DFT results

MgRhAgIn [F-43m, #216] by r2SCAN meta-GGA => interband ε2 (3 eV) 8.8, interband ε2 (5 eV) 5.0